Relaxed structures from a DFT study of Ca on Zr's site next to N on O's site in ZrO2 (P21/c); at a 3-fold site of O

They can include metastable forms, forms that only their symmetry keeps from distorting, and reference structures, such as a clean host or a free molecule. Many lattices were held, and may come from another functional. Learned potentials proposed many of the starting structures, and made any amorphous part.

A supercell with the defect (1 Ca, 1 N, 47 O and 23 Zr atoms, charge +3), relaxed in r2SCAN:
72
Lattice="-6.0151 5.2249 5.2704 -6.0151 -5.2249 5.2704 3.43 0 10.5114" pbc="T T T"
O -3.427 1.022 3.372
Zr -1.847 -0.2 3.744
Zr -4.674 -2.855 4.133
Zr -4.66 2.427 4.222
O -3.022 -1.666 4.542
O -1.032 1.27 5.121
O -5.827 -1.278 5.342
O -0.684 -1.295 5.411
O -5.782 3.961 5.463
O -3.932 -3.605 6.033
O -3.813 1.583 5.98
Zr -2.025 2.674 6.28
Zr -2.297 -2.399 6.446
Zr -5.149 0.136 6.667
Zr -5.348 -4.894 6.769
Zr 0.143 0.212 6.771
O -3.454 -0.9 7.214
O -6.815 -3.849 7.735
O -6.575 1.283 7.837
O -1.454 1.25 7.764
O -6.203 -1.323 7.955
O -1.007 -1.332 8.026
O -6.263 3.893 8.056
N -3.524 2.484 8.242
O -4.462 -4.358 8.525
O -4.119 1.38 8.518
O -9.428 0.981 8.618
O 0.871 0.96 8.606
Zr -7.825 -0.287 9.006
Zr -2.446 -0.297 9.025
Zr 2.524 -0.206 8.986
O -3.849 3.378 9.043
Zr -5.46 -2.818 9.359
Zr -5.909 2.411 9.545
O -3.801 -1.642 9.729
O -9.114 -1.486 10.097
O -7.251 1.226 10.446
O -2.012 1.288 10.361
O -6.595 -1.299 10.548
O -1.424 -1.238 10.631
O -4.753 1.722 11.098
O -4.689 -3.553 11.224
O 0.376 1.661 11.196
Zr -3.017 -2.393 11.629
Zr -2.986 2.737 11.737
Zr -5.982 0.193 12.043
Zr -0.785 0.221 12.028
O -4.233 4.26 12.283
O 0.853 -0.958 12.401
O -4.277 -0.923 12.363
O -2.35 1.321 13.043
O -7.437 1.43 13.005
O -2.385 -3.908 13.052
O -7.157 -1.37 13.098
O -1.915 -1.346 13.259
O -1.935 3.878 13.337
O -5.101 0.991 13.804
Zr -3.496 -0.222 14.212
Ca -8.548 0.028 14.341
Zr -6.429 -2.794 14.644
Zr -6.314 2.372 14.686
O -4.813 -1.583 15.028
O -4.673 3.552 15.037
O -2.877 -3.916 15.64
O -2.773 1.286 15.648
O -7.819 1.423 15.81
O -7.608 -1.357 15.971
O -5.448 1.526 16.501
Zr -4.009 -2.362 16.85
Zr -3.929 2.805 16.897
Zr -6.85 0.217 17.318
O -5.257 -1.076 17.789

A supercell with the defect (1 Ca, 1 N, 47 O and 23 Zr atoms, charge +3), relaxed in HSE06:
72
Lattice="-6.0151 5.2249 5.2704 -6.0151 -5.2249 5.2704 3.43 0 10.5114" pbc="T T T"
O -3.435 1.017 3.369
Zr -1.854 -0.196 3.742
Zr -4.671 -2.855 4.134
Zr -4.659 2.422 4.231
O -3.021 -1.665 4.548
O -1.023 1.268 5.12
O -5.836 -1.274 5.345
O -0.692 -1.297 5.418
O -5.781 3.967 5.474
O -3.934 -3.6 6.025
O -3.817 1.583 5.981
Zr -2.017 2.662 6.273
Zr -2.303 -2.394 6.446
Zr -5.153 0.135 6.665
Zr -5.358 -4.876 6.772
Zr 0.151 0.211 6.78
O -3.458 -0.899 7.224
O -6.82 -3.842 7.731
O -1.44 1.248 7.76
O -6.562 1.29 7.837
O -6.209 -1.318 7.958
O -1.015 -1.332 8.035
O -6.287 3.901 8.064
N -3.527 2.488 8.237
O -4.465 -4.332 8.509
O -4.106 1.402 8.521
O -9.433 0.976 8.621
O 0.876 0.959 8.605
Zr -7.827 -0.287 9.006
Zr -2.441 -0.299 9.026
Zr 2.526 -0.206 8.986
O -3.878 3.398 8.98
Zr -5.453 -2.809 9.367
Zr -5.919 2.417 9.551
O -3.797 -1.64 9.74
O -9.095 -1.516 10.075
O -7.243 1.222 10.444
O -2.003 1.289 10.359
O -6.599 -1.299 10.551
O -1.433 -1.233 10.637
O -4.753 1.738 11.09
O -4.683 -3.561 11.218
O 0.372 1.666 11.196
Zr -3.017 -2.393 11.627
Zr -2.983 2.736 11.749
Zr -5.982 0.192 12.047
Zr -0.781 0.222 12.033
O -4.233 4.255 12.302
O 0.847 -0.955 12.408
O -4.278 -0.922 12.368
O -2.35 1.317 13.042
O -7.427 1.437 12.998
O -2.376 -3.91 13.052
O -7.16 -1.373 13.089
O -1.926 -1.35 13.261
O -1.939 3.872 13.346
O -5.109 0.982 13.81
Zr -3.502 -0.226 14.209
Ca -8.549 0.038 14.338
Zr -6.427 -2.797 14.648
Zr -6.306 2.375 14.694
O -4.811 -1.592 15.028
O -4.668 3.555 15.046
O -2.87 -3.912 15.639
O -2.771 1.285 15.651
O -7.808 1.427 15.812
O -7.622 -1.357 15.978
O -5.453 1.546 16.509
Zr -4.016 -2.358 16.848
Zr -3.929 2.812 16.9
Zr -6.845 0.223 17.321
O -5.244 -1.053 17.776

A supercell with the defect (1 Ca, 1 N, 47 O and 23 Zr atoms, charge +3), relaxed in PBEsol:
72
Lattice="-6.0151 5.2249 5.2704 -6.0151 -5.2249 5.2704 3.43 0 10.5114" pbc="T T T"
O -3.436 1.006 3.384
Zr -1.848 -0.207 3.748
Zr -4.678 -2.864 4.138
Zr -4.666 2.417 4.223
O -3.015 -1.682 4.536
O -1.03 1.266 5.13
O -5.827 -1.274 5.343
O -0.687 -1.293 5.414
O -5.779 3.97 5.461
O -3.939 -3.599 6.038
O -3.823 1.592 5.99
Zr -2.022 2.672 6.284
Zr -2.298 -2.392 6.445
Zr -5.158 0.142 6.674
Zr -5.366 -4.88 6.775
Zr 0.146 0.217 6.777
O -3.454 -0.895 7.21
O -6.825 -3.837 7.744
O -1.448 1.246 7.77
O -6.572 1.292 7.836
O -6.203 -1.319 7.959
O -1.009 -1.336 8.028
O -6.273 3.9 8.056
N -3.513 2.47 8.218
O -4.465 -4.347 8.524
O -4.112 1.37 8.529
O -9.437 0.968 8.632
O 0.869 0.95 8.618
Zr -7.822 -0.291 9.007
Zr -2.443 -0.302 9.026
Zr 2.529 -0.212 8.987
O -3.877 3.398 8.97
Zr -5.464 -2.82 9.368
Zr -5.908 2.414 9.547
O -3.797 -1.648 9.728
O -9.098 -1.519 10.065
O -7.245 1.22 10.448
O -2.009 1.286 10.369
O -6.595 -1.296 10.555
O -1.422 -1.237 10.634
O -4.748 1.745 11.102
O -4.691 -3.544 11.235
O 0.369 1.677 11.21
Zr -3.011 -2.384 11.628
Zr -2.974 2.745 11.744
Zr -5.98 0.199 12.043
Zr -0.787 0.228 12.032
O -4.229 4.264 12.295
O -4.266 -0.907 12.354
O 0.857 -0.943 12.398
O -7.431 1.432 13.003
O -2.385 -3.904 13.055
O -7.146 -1.373 13.099
O -2.349 1.324 13.051
O -1.914 -1.349 13.26
O -1.928 3.876 13.336
O -5.108 0.976 13.819
Zr -3.492 -0.23 14.212
Ca -8.544 0.029 14.331
Zr -6.431 -2.802 14.645
Zr -6.315 2.369 14.689
O -4.803 -1.6 15.016
O -4.669 3.546 15.036
O -2.883 -3.911 15.643
O -2.779 1.284 15.653
O -7.821 1.421 15.809
O -7.613 -1.351 15.969
O -5.461 1.551 16.516
Zr -4.009 -2.351 16.848
Zr -3.927 2.816 16.897
Zr -6.854 0.228 17.32
O -5.244 -1.045 17.766

A supercell with the defect (1 Ca, 1 N, 47 O and 23 Zr atoms, charge +3), relaxed in RPBE:
72
Lattice="-6.0151 5.2249 5.2704 -6.0151 -5.2249 5.2704 3.43 0 10.5114" pbc="T T T"
O -3.407 1.047 3.363
Zr -1.844 -0.201 3.748
Zr -4.67 -2.859 4.13
Zr -4.655 2.429 4.224
O -3.032 -1.65 4.551
O -1.031 1.276 5.121
O -5.827 -1.281 5.344
O -0.679 -1.293 5.412
O -5.784 3.955 5.467
O -3.919 -3.618 6.028
O -3.796 1.566 5.97
Zr -2.023 2.689 6.285
Zr -2.296 -2.393 6.45
Zr -5.149 0.14 6.664
Zr -5.341 -4.897 6.763
Zr 0.147 0.22 6.767
O -3.462 -0.91 7.22
O -6.814 -3.851 7.733
O -6.585 1.277 7.833
O -1.456 1.251 7.766
O -6.205 -1.322 7.954
O -1 -1.332 8.027
O -6.261 3.892 8.056
N -3.528 2.492 8.227
O -4.451 -4.353 8.517
O -4.127 1.377 8.518
O -9.41 1 8.605
O 0.886 0.986 8.595
Zr -7.83 -0.296 9.013
Zr -2.444 -0.3 9.029
Zr 2.522 -0.209 8.991
O -3.872 3.398 9.024
Zr -5.456 -2.823 9.351
Zr -5.915 2.402 9.545
O -3.811 -1.627 9.735
O -9.138 -1.444 10.145
O -2.015 1.286 10.367
O -6.589 -1.298 10.548
O -7.262 1.222 10.451
O -1.418 -1.241 10.636
O -4.747 1.711 11.09
O -4.668 -3.572 11.208
O 0.393 1.642 11.183
Zr -3.014 -2.39 11.631
Zr -2.99 2.735 11.743
Zr -5.982 0.198 12.042
Zr -0.783 0.227 12.028
O -4.242 4.25 12.283
O 0.837 -0.979 12.414
O -4.292 -0.942 12.374
O -2.384 -3.909 13.049
O -2.347 1.319 13.047
O -7.44 1.426 13.01
O -7.152 -1.363 13.103
O -1.913 -1.344 13.263
O -1.935 3.881 13.343
O -5.077 1.02 13.783
Zr -3.498 -0.226 14.216
Ca -8.549 0.026 14.343
Zr -6.432 -2.795 14.643
Zr -6.312 2.366 14.685
O -4.836 -1.552 15.049
O -4.689 3.57 15.048
O -2.878 -3.914 15.637
O -2.77 1.289 15.644
O -7.817 1.42 15.808
O -7.615 -1.358 15.973
O -5.429 1.493 16.486
Zr -4.008 -2.357 16.856
Zr -3.933 2.805 16.903
Zr -6.849 0.215 17.316
O -5.285 -1.116 17.821
